Computed values

r2SCAN+rVV10 predicts that Pb$_2$HgO$_2$Cl$_2$ in C2/m, monoclinic has a slope of E$_g$ versus pressure of -122 meV/GPa, a calculated change in band gap per unit volumetric strain of 4.81 eV, a calculated V(∂E$_g$^dir/∂V) of 4.76 eV and a B of 39.3 GPa.
r²SCAN gives LaAg3Ti4O12 in Im-3 a compression modulus of 209 GPa.
r²SCAN predicts that CoZr3S6 in R-3 has a ⟨q$_{Bader}$⟩(Co) of 0.75 e, a ⟨q$_{Bader}$⟩(Zr) of 2.06 e and a ⟨q$_{Bader}$⟩(S) of -1.15 e.
r2SCAN+U gives Co$_2$As$_2$O$_7$ in P$\bar{1}$, triclinic an effective mass of electrons at an angle of 17° to [1$\bar{1}$0] of 0.38 mₑ, an effective mass of electrons at an angle of 12° to [1$\bar{1}$1] of 0.41 mₑ and an effective mass of electrons at an angle of 22° to [110] of 0.45 mₑ.
r2SCAN+rVV10 gives Tl$_3$UPu$_3$Te$_8$ in R$\bar{3}$m, rhombohedral a V$_{zz}$(Tl) of -3.02 ×10²¹ V/m² and a η of the EFG at Tl of 0.18.
r2SCAN+U shifted to the HSE06 gap predicts that SrCa7Mn6Ti2O24 in Amm2 has a calculated absorption onset energy minus bandgap of 0.32 eV, an energy at which direct absorption first reaches 10 per micrometre of 2.87 eV, a direct-transition absorption coefficient α(589 nm) of 0.00 per μm and a η$_{max}$ of an ideal 0.5 μm thick solar cell (direct transitions only) of 10.6 %.
HSE06 predicts that BaAuTe$_2$ in I$\bar{4}$2d, tetragonal has a calculated E$_g$^SOC of 0.00 eV.
r²SCAN predicts that PrAgPb in P63mc (remark: 4f levels left out) has a calculated E$_g$^SOC of 0.00 eV.
r2SCAN+rVV10 shifted to the HSE06 gap predicts that TcSbO2F8 in P21/c has a refractive index in the long-wavelength limit of 1.69, a high-frequency dielectric constant of 2.86, a n at 589 nm of 1.73, a Δn (long-wavelength limit) of 0.119, a Δn at 589 nm of 0.135 and an Abbe number of 28.
r²SCAN gives AgMn$_2$S$_4$ in P2/m, monoclinic a volume of 19 Å^3/atom.
r²SCAN predicts that La2Ni3IrSi4 in P4mm has a bare Drude plasma energy of 4.07 eV, a smallest eigenvalue of the unscreened plasma frequency tensor of 2.34 eV, a first (lowest) plasmon energy of 15.73 eV, a quasi-static Q$_{LSPR}$ (−ε$_1$/ε$_2$) at 633 nm of 0.12, a percentage of solar radiation absorbed by an opaque slab of 42 % and a daylight transmission at 10 nm thickness of 35 %.
r²SCAN gives AgRhSe$_2$ in C2/m, monoclinic a m$_e$* at 17° from a of 0.22 mₑ, an effective mass of electrons at an angle of 17° to the normal of the ab plane of 0.24 mₑ and an effective electron mass in the b direction of 0.25 mₑ.
r²SCAN predicts that Mg$_4$Pd$_2$Au$_3$ in C2/m, monoclinic has an E$_{form}$ of -0.6 eV/atom.
r2SCAN+rVV10 predicts that AgTe$_2$Se$_4$ in P$\bar{1}$, triclinic has a DOS at the Fermi level (SOC included) of 0.38 per eV per atom.
r²SCAN gives Ca$_2$MgF$_6$ in P4$_2$/mnm, tetragonal an E$_{form}$ of -4.0 eV/atom.
r²SCAN gives Zr$_5$As$_3$S in P6$_3$/mcm, hexagonal a bare Drude plasma energy of 3.19 eV, a smallest eigenvalue of the unscreened plasma frequency tensor of 2.67 eV, a first (lowest) plasmon energy of 19.22 eV, a quasi-static Q$_{LSPR}$ (−ε$_1$/ε$_2$) at 633 nm of 0.35, a percentage of solar radiation absorbed by an opaque slab of 41 % and a daylight transmission at 10 nm thickness of 25 %.
r²SCAN gives Ta$_2$NbBe$_9$ in R$\bar{3}$m, rhombohedral a volume of 10 Å^3/atom.
r²SCAN gives LaY$_2$Zr in R3m, rhombohedral a minimum yttrium–zirconium bond distance d$_{min}$ of 3.32 Å and a distance between nearest lanthanum atoms of 3.54 Å.
r2SCAN+rVV10 predicts that VTe in P4/nmm, tetragonal has a splitting between the top valence band and the next same-spin band of 0.87 eV.
r²SCAN predicts that VFeRh2 in I4/mmm has a volume-specific absorption cross-section σ$_{abs}$/V of a small sphere in H₂O (400–700 nm) of 7.9 μm²/μm³ and a volume-specific absorption cross-section σ$_{abs}$/V of a small sphere in H₂O (700–1350 nm) of 2.9 μm²/μm³.
r²SCAN gives Co4Ni2Ir3 in C2/m a plasma frequency ω$_p$ of 4.12 eV, a v$_F$,rms of 2.82 ×10⁵ m/s, a figure of merit ρ$_{0λ}$ of 9.54 ×10⁻¹⁶ Ω m², a smallest intraband plasma frequency of 3.55 eV, a largest principal plasma frequency of 4.63 eV and a ρλ along the most favorable axis of 7.63 ×10⁻¹⁶ Ω m².
r²SCAN predicts that HfTi$_2$Rh$_5$ in Pbam, orthorhombic has a Ti quadrupolar coupling constant C$_Q$ (absolute value) of 6.63 MHz and a maximum titanium nuclear quadrupole resonance (NQR) frequency of 1.30 MHz.
r2SCAN+rVV10 gives In$_2$ZrNb$_2$S$_6$ in R32, rhombohedral a resistivity × MFP, worst axis of 333 ×10⁻¹⁶ Ω m² and a degree of spin polarization of the current of 7 %.
r²SCAN predicts that Pa$_7$Te in Fm$\bar{3}$m, cubic has a Pa 6d projected DOS at the Fermi level (states/eV per Pa atom) of 0.34, a Pa 5f projected DOS at the Fermi level (states/eV per Pa atom) of 1.22, a Te 5s projected DOS at the Fermi level (states/eV per Te atom) of 0.014 and a Te 5p projected DOS at the Fermi level (states/eV per Te atom) of 0.073.